crystal	system	functional	remark	result
one Rb atom dissolved in the fluorosilicate dielectric (SiOF) with 7% F	net charge +1, mean of per-cell minimum-energy sites	DFT (r2SCAN)	the glass is a bond-switching model	Bader charge of Rb 0.94 e; total magnetic moment 0 μB
an extra Rb atom in hydrogenated amorphous silicon nitride (SiN:H) with 20% H	charge +1, mean over cells	DFT (r2SCAN)	the glass is a bond-switching model	Q$_{Bader}$(Rb) at the saddle point of the migration path 0.80 e; total magnetization at the diffusion saddle point 0 μB; nearest-neighbour distance of Rb at the migration saddle point 2.33 Å; strain energy of the amorphous host at the migration saddle point 1.55 eV